Simulation summary

Calculations on the (010) surface of Si2GeN4 (P21/m) (5.9 Å film) with PET-MAD-S 1.6 (machine-learned potential) yield a specific surface energy of 2.6 J m⁻². With DFT (PBEsol), we obtain for Cd2MgZnS3Te (Pm) an electron band mass of 0.15 m0. Calculations on an As-on-Se substitution (next to 3 Mo) in TaMoSe4 (No. 187) (1 in 16) with rVV10 (remark: doubtful) yield a near-Fermi-level density of states (DOS, window half-width ≈ 0.4 eV) of 0.497 states/eV per atom. With DFT (PBEsol), we obtain for an IrSbTe(100) slab (No. 29) (9.6 Å film) a mean distance to the closest neighbouring atom of 2.575 Å, a slab thickness d between the centres of the outermost atoms of 7.960 Å and a shortest interatomic contact of 2.530 Å. Calculations on the (110) surface of tetragonal SiS2 (I-42d) (14.0 Å film) with HSE06@PBE yield a computed band gap of 3.6 eV. With DFT (PBE), we obtain for a F-on-O substitution (site 1 of 8) in SiO2 (No. 1) (1 in 16) a computed largest Eg near the Fermi energy of 3.323 eV and a computed energy separation between the highest filled and lowest empty states of 0.000 eV. Experiment gives undoped SiO2 (α-quartz, P3121) a band gap of 8.9 eV. Calculations on Hf2Zr2S5Se3 (No. 8) with DFT (r2SCAN) yield a hole conductivity effective mass (directional harmonic mean) of 0.463 m0. With hybrid DFT (HSE06), we obtain for an InAlPAs(11-20) slab (No. 160) (6.1 Å film) a computed band gap of 1.1 eV.